Simulation summary

Formula & Symmetry & Theory & Result & experimental value \\
\hline
SmLa & R$\bar{3}$m, rhombohedral & SevenNet-0 (machine-learned potential) & bulk modulus B$_0$ 30 GPa & - \\
wurtzite AlSb & - & PBEsol0 & computed minimum direct band gap 2.130 eV & AlSb (F-43m): smallest direct gap 2.3 eV (300 K) \\